gaseous Ru(allyl)I (name: (allyl)iodoruthenium) was studied in PBE0-D3(BJ)//ωB97X-D3(BJ) (remark: not checked against measurements; probably a little low, as the bonds to iodine come out too short), where its E(neutral) − E(anion) with both at the neutral equilibrium geometry equals 1.67 eV and its VDE of the anion equals 1.84 eV.

gaseous RuF(CO) (name: carbonylfluororuthenium) was studied in CCSD(T)//ωB97X-D3(BJ) (remark: not checked against measurements), where its E(neutral) − E(anion) with both at the neutral equilibrium geometry equals 2.10 eV, its EA_ad equals 2.35 eV and its VDE of the anion equals 2.51 eV.

gaseous MnOF2 (name: difluorooxomanganese) was studied in PBE0-D3(BJ)//ωB97X-D3(BJ) (remark: not checked against measurements; the double hybrid and the other functionals disagree), where its E(neutral) − E(anion) with both at the neutral equilibrium geometry equals 2.04 eV.

gaseous Se(NH2) (name: amidoselenium) was studied in ωB97M-V//ωB97X-D3(BJ) (remark: not checked against measurements), where its E(neutral) − E(anion) with both at the neutral equilibrium geometry equals 0.84 eV, its EA_ad equals 1.31 eV and its VDE of the anion equals 1.61 eV.

Within ωB97M-V//ωB97X-D3(BJ), gaseous Pt(CO) (name: carbonylplatinum) (remark: not checked against measurements) is found to have an E(neutral) − E(anion) with both at the neutral equilibrium geometry of 0.93 eV, an EA_ad of 0.98 eV and a VDE of the anion of 0.99 eV.

gaseous IrI(CO)2 (name: dicarbonyliodoiridium) was studied in B2GP-PLYP-D3(BJ)//ωB97X-D3(BJ) (remark: not checked against measurements; probably a little low, as the bonds to iodine come out too short), where its E(neutral) − E(anion) with both at the neutral equilibrium geometry equals 1.85 eV and its VDE of the anion equals 2.73 eV.

Within r²SCAN-D4//ωB97X-D3(BJ), gaseous Ir(hfac) (name: (hexafluoroacetylacetonato)iridium) (remark: not checked against measurements; an electronic state is unsure) is found to have an E(neutral) − E(anion) with both at the neutral equilibrium geometry of 1.60 eV.

Within ωB97M-V//ωB97X-D3(BJ), gaseous BHI (name: hydridoiodoboron) (remark: not checked against measurements; spin-contaminated) is found to have an E(neutral) − E(anion) with both at the neutral equilibrium geometry of 0.54 eV.

gaseous PdF3 (name: palladium trifluoride) was studied in CCSD(T)//ωB97X-D3(BJ) (remark: not checked against measurements), where its E(neutral) − E(anion) with both at the neutral equilibrium geometry equals 4.39 eV, its EA_ad equals 4.77 eV and its VDE of the anion equals 5.08 eV.

Within B2GP-PLYP-D3(BJ)//ωB97X-D3(BJ), gaseous AlI (name: aluminium monoiodide) (remark: not checked against measurements) is found to have an E(neutral) − E(anion) with both at the neutral equilibrium geometry of 0.25 eV, an EA_ad of 0.42 eV and a VDE of the anion of 0.46 eV.

Within CCSD(T)//ωB97X-D3(BJ), gaseous TeI3 (name: tellurium triiodide) (remark: not checked against measurements; probably a little low, as the bonds to iodine come out too short) is found to have an E(neutral) − E(anion) with both at the neutral equilibrium geometry of 2.89 eV and a VDE of the anion of 3.86 eV.

Within B2GP-PLYP-D3(BJ)//ωB97X-D3(BJ), gaseous IBr (name: iodine monobromide) (remark: not checked against measurements; probably a little low, as the bonds to iodine come out too short) is found to have an E(neutral) − E(anion) with both at the neutral equilibrium geometry of 1.42 eV and a VDE of the anion of 3.35 eV.